We ran PBEsol on the In impurity on the (111) surface of cubic aluminum (Al) (space group Fm-3m) (unreconstructed stepped (332) surface, 13.1 Å wide terraces, close-packed B steps with triangular microfacets, one first-layer Al at the terrace center replaced by In every 8.5 Å parallel to the step) (remark: converged only to about 0.04 eV) and found that its ΔΦ relative to the clean surface is -0.03 eV.